Simulation summary

Calculations on monoclinic Cl2 H4 O2 V1 in C2/m, monoclinic with PBEsol+SOC (remark: not the ground state) yield a highest spin magnetic moment among all atomic sites of 2.603 Bohr magnetons and a maximum absolute m_orb over all atomic sites of 0.035 Bohr magnetons.
Calculations on monoclinic Ca1 Cl4 I2 Rb1 V1 in C2, monoclinic with HSE06 yield a highest spin magnetic moment among all atomic sites of 1.922 Bohr magnetons.
Calculations on Mo substituting for Zn in LiNbO3-type ZnTiO3 in R3c (1 in 8) with PBEsol (remark: doubtful: differences from other cells or methods may come from unequal k-meshes, smearings or other settings) yield a highest spin magnetic moment among all atomic sites of 1.066 Bohr magnetons.
With OFR2, we obtain for pseudo-hollandite TlCr₅S₈ (remark: not the ground state) a highest spin magnetic moment among all atomic sites of 2.972 Bohr magnetons.
Calculations on a neutral In-site vacancy (V_In) (site 3 of 7) in triclinic As7 Ga1 In7 P1 in P1, triclinic (32-atom cell) with r2SCAN+rVV10 yield a highest spin magnetic moment among all atomic sites of 0.268 Bohr magnetons.
With PBEsol, we obtain for W substituting for Re in K4Re2OCl10 in Fmmm (1 in 4) (remark: not the ground state; doubtful: differences from other cells or methods may come from unequal k-meshes, smearings or other settings) a highest spin magnetic moment among all atomic sites of 0.992 Bohr magnetons.
Calculations on orthorhombic Br2 Cs2 F2 I2 Ru1 in Fmmm, orthorhombic with optB88-vdW yield a highest spin magnetic moment among all atomic sites of 1.478 Bohr magnetons.
With HSE06, we obtain for the (1 1 0) face of monoclinic F8 Ni1 Y2 in C2/m, monoclinic (16.5 Å film) a highest spin magnetic moment among all atomic sites of 1.793 Bohr magnetons.
With r2SCAN, we obtain for cubic Ba4 Bi3 Fe1 O12 in Im3̄m, cubic a highest spin magnetic moment among all atomic sites of 3.852 Bohr magnetons.
Calculations on the (1 0 0) face of monoclinic Cr3 Rh7 in C2/m, monoclinic (13.2 Å film) with r2SCAN (remark: not the ground state; doubtful: a reported test of magnetic order or of stability may not show what is said of it) yield a highest spin magnetic moment among all atomic sites of 3.445 Bohr magnetons.
With HSE06+D3(BJ), we obtain for a 2D sheet of orthorhombic Se2 V1 in Cmce, orthorhombic (1 layer) a highest spin magnetic moment among all atomic sites of 1.358 Bohr magnetons.
Calculations on monoclinic F4 H4 O2 Rb1 V1 in C2/c, monoclinic with MS-PBEl yield a highest spin magnetic moment among all atomic sites of 1.882 Bohr magnetons.
Calculations on the (1 0 0) face of monoclinic Al1 O3 V1 in P2₁/m, monoclinic (9.8 Å film) with r2SCAN+D3(BJ) (remark: not the ground state) yield a highest spin magnetic moment among all atomic sites of 1.694 Bohr magnetons.
Calculations on TbNbO4 in C2/c with r2SCAN yield a highest spin magnetic moment among all atomic sites of 5.828 Bohr magnetons.
With r2SCAN, we obtain for a neutral Al vacancy (site 1 of 2) in AlGaN2 in P3m1 (32-atom cell) a highest spin magnetic moment among all atomic sites of 0.542 Bohr magnetons.
Calculations on a neutral Mn-site vacancy (V_Mn) (site 2 of 2) in monoclinic Bi2 Mn1 Sr1 in C2, monoclinic (32-atom cell) with HSE06 yield a highest spin magnetic moment among all atomic sites of 4.255 Bohr magnetons.